DFT results

Q: What does r2SCAN+rVV10 give for InPSi2 in P21 (remark: without LO-TO splitting)?
A: The top optical phonon is 488 cm-1.

Task: estimate the r²SCAN result for B4MoRe3 in P3m1.
Answer: energy above competing phases 104 meV/atom and states at Fermi level 0.33 per eV per atom

Task: estimate the r2SCAN+rVV10 result for the (01-15) surface of BiTe4 in R-3m.
Answer: work function 4.37 eV

Q: What does r2SCAN, from the Fermi surface give for GeSi7W4 in P4mm?
A: The mean plasma frequency is 2.69 eV.